r2SCAN predicts that an H atom (neighbours Zn at 1.81 Å (which has 4 O), Zn at 2.13 Å (4 O); nearest O at 2.35 and 2.39 Å) with the most spin in its sphere at interstitial H (charge 0; as H on metal; nearest metals Zn at 1.8 Å, Zn at 2.1 Å, In at 2.6 Å, Zn at 2.8 Å and In at 3.1 Å) in a-InGaZnO4 model prepared by cooling at 3 K/ps (remark: a learned potential made the glass; the structure isn't a minimum in HSE06; this form is never the stable one in HSE06) has an isotropic hyperfine constant A_iso of ¹H of 1056 MHz, a weakest principal hyperfine coupling to the hydrogen-1 nucleus of 1052 MHz, an intermediate-magnitude principal value of the ¹H hyperfine tensor of 1054 MHz and a principal ¹H hyperfine coupling constant of greatest magnitude of 1060 MHz.